Computed values

According to DFT (LDA), a 2D sheet of ZrTi3Te4P2 has a density of states within about 0.4 eV of the Fermi level of 0.462 states/eV per atom.
According to revTPSS, FeAl2B6 [R-3m] has a density of states within about 0.4 eV of the Fermi level of 0.180 states/eV per atom, a spin polarisation near the Fermi level of 45.98 % and a largest spin moment on one atom of 1.823 μB.
According to r²SCAN+rVV10, a neutral Ru vacancy in Ru2FeSn [Fm-3m] (32-atom cell) has a density of states within about 0.4 eV of the Fermi level of 0.479 states/eV per atom, a spin polarisation near the Fermi level of 26.58 %, a net spin moment of the cell of 33.65 μB and a largest spin moment on one atom of 3.278 μB.
According to DFT-PBEsol, the neutral Si vacancy (V_Si) in SiC [P63/mmc] (48-atom supercell) (remark: doubtful) has a density of states within about 0.4 eV of the Fermi level of 0.215 states/eV per atom.
At the r²SCAN+rVV10 level, CoCuSi4 [R-3m] shows a density of states within about 0.4 eV of the Fermi level of 0.260 states/eV per atom.
At the DFT-PBEsol level, an O-for-N substitution (O_N) in rock-salt TiN [Fm-3m] (on 1 of 16 sublattice sites) shows a density of states within about 0.4 eV of the Fermi level of 0.398 states/eV per atom.
According to revTPSS, the neutral Ta vacancy (V_Ta) (site 2 of 2) in TaC [P63mc] (32-atom supercell) has a density of states within about 0.4 eV of the Fermi level of 0.375 states/eV per atom.
According to DFT-PBEsol, a vanadium-for-Cr substitution in Mo3CrN4 [P-3m1] (on 1 of 4 sublattice sites) (remark: doubtful) has a density of states within about 0.4 eV of the Fermi level of 0.470 states/eV per atom.
According to WC, a Pb-for-Ta substitution (Pb_Ta) in TaNbC [P3m1] (25% Pb doping) has a density of states within about 0.4 eV of the Fermi level of 0.406 states/eV per atom.
At the DFT-r2SCAN level, a Ga-for-Ge substitution (Ga_Ge) (site 2 of 2) in Pt3PdGe2Si2 [Pm] (12.5% Ga doping) shows a density of states within about 0.4 eV of the Fermi level of 0.239 states/eV per atom.
According to DFT-PBE, YB6 [Pm-3m] has a density of states within about 0.4 eV of the Fermi level of 0.122 states/eV per atom.
According to DFT (LDA), WTiTe4 [P-6m2] has a density of states within about 0.4 eV of the Fermi level of 0.446 states/eV per atom.
At the DFT-PBEsol level, a Li-for-Ni substitution (Li_Ni) (site 4 of 4) in MnFe2Ni9 [P4/mmm] (5.56% Li doping) shows a density of states within about 0.4 eV of the Fermi level of 0.834 states/eV per atom, a spin polarisation near the Fermi level of -31.10 %, a net spin moment of the cell of 27.66 μB and a largest spin moment on one atom of 3.208 μB.
According to revPBE, a Hf-for-Zr substitution (Hf_Zr) in ZrCl3 [P63/mcm] (25% Hf doping) has a density of states within about 0.4 eV of the Fermi level of 0.298 states/eV per atom.
According to DFT-PBEsol, Ni2B [I4/mcm] has a density of states within about 0.4 eV of the Fermi level of 0.636 states/eV per atom.
According to DFT-r2SCAN, NbW3Se8 [P-6m2] has a density of states within about 0.4 eV of the Fermi level of 0.229 states/eV per atom.
At the rev-vdW-DF2 level, a neutral Nb vacancy in WNbSe3Te [P3m1] (24-atom cell) shows a density of states within about 0.4 eV of the Fermi level of 0.361 states/eV per atom.
At the r²SCAN+rVV10 level, a Mn-for-Ni substitution (Mn_Ni) in C15 CaNi2 [Fd-3m] (25% Mn doping) shows a density of states within about 0.4 eV of the Fermi level of 0.486 states/eV per atom, a spin polarisation near the Fermi level of -16.81 %, a net spin moment of the cell of 4.167 μB and a largest spin moment on one atom of 3.671 μB.
According to DFT-r2SCAN, the neutral Ti vacancy (V_Ti) (site 2 of 2) in ZrTi4N5 [C2/m] (30-atom supercell) has a density of states within about 0.4 eV of the Fermi level of 0.322 states/eV per atom.
According to revPBE, Co4HfZrSi4 [Cmmm] has a density of states within about 0.4 eV of the Fermi level of 0.608 states/eV per atom and an energy of mixing from Co2HfSi2 and Co2ZrSi2 in the I4/mmm structure of 0.035 meV/atom.
At the DFT-PBE level, Zn substituting for Pt (4-fold site) in Pt2Pd4GeSi2 [Amm2] (1 in 8) shows a density of states within about 0.4 eV of the Fermi level of 0.185 states/eV per atom.
At the DFT-PBE level, β-AlCo (remark: doubtful) shows a density of states within about 0.4 eV of the Fermi level of 0.417 states/eV per atom.
At the DFT-r2SCAN level, a 2D sheet of TaMo3Se8 shows a density of states within about 0.4 eV of the Fermi level of 0.316 states/eV per atom.
At the DFT (LDA) level, an As-for-Te substitution (As_Te) (next to 3 Ta) in TaWSe2Te2 [P3m1] (on 1 of 8 sublattice sites) shows a density of states within about 0.4 eV of the Fermi level of 0.444 states/eV per atom.
At the r²SCAN+rVV10 level, the neutral Zr vacancy (V_Zr) (site 1 of 2) in Zr3NbN4 [Cmmm] (32-atom supercell) shows a density of states within about 0.4 eV of the Fermi level of 0.270 states/eV per atom.
At the DFT-PBE level, a neutral Ag vacancy in Zr2Ag [I4/mmm] (27-atom cell) (remark: doubtful: the k-mesh, or the interpolation on it, may be too coarse) shows a density of states within about 0.4 eV of the Fermi level of 0.734 states/eV per atom.
According to DFT-r2SCAN, Ti3W3Al2C4 [P-3m1] has a density of states within about 0.4 eV of the Fermi level of 0.322 states/eV per atom.
At the DFT (LDA) level, a Pb-for-Hg substitution (Pb_Hg) in CsCl-type LiHg (on 1 of 16 sublattice sites) shows a density of states within about 0.4 eV of the Fermi level of 0.312 states/eV per atom.
At the DFT (LDA) level, a Pb-for-In substitution (Pb_In) in inverse perovskite Sc3InN (25% Pb doping) shows a density of states within about 0.4 eV of the Fermi level of 0.507 states/eV per atom.
According to DFT-PBEsol, RhCoCuNi [Pmm2] has a density of states within about 0.4 eV of the Fermi level of 1.320 states/eV per atom, a spin polarisation near the Fermi level of -51.24 % and a largest spin moment on one atom of 1.842 μB.
According to DFT-r2SCAN, a Gd-for-La substitution (Gd_La) in B2 LaZn (on 1 of 16 sublattice sites) has a density of states within about 0.4 eV of the Fermi level of 0.877 states/eV per atom, a spin polarisation near the Fermi level of 0.07 %, a net spin moment of the cell of 7.216 μB and a largest spin moment on one atom of 7.371 μB.
At the PBE+D3(BJ) level, a Sb-for-Nb substitution (Sb_Nb) in HfNbS4 [P-3m1] (on 1 of 4 sublattice sites) shows a density of states within about 0.4 eV of the Fermi level of 0.240 states/eV per atom.